{"formula": "wurtzite AlN", "case": "complex of aluminum-site germanium and aluminum-site calcium (GeAl–CaAl), charge -1, spin 1/2, about C1 symmetry, nucleus: N with 3 Al at 1.87 to 1.89 Å and 1 Ge at 2.01 Å, 2.01 Å from the atom with the most spin", "xc": "HSE06 hybrid DFT", "remark": "this charge is never the stable one", "¹⁴N principal hyperfine coupling constant (smallest in magnitude) [MHz]": 61.1, "intermediate-magnitude principal value of the ¹⁴N hyperfine tensor [MHz]": 61.4, "largest-magnitude principal value of the ¹⁴N hyperfine tensor [MHz]": 76.6, "core-polarization correction to the ¹⁴N Fermi-contact hyperfine coupling [MHz]": -4.00}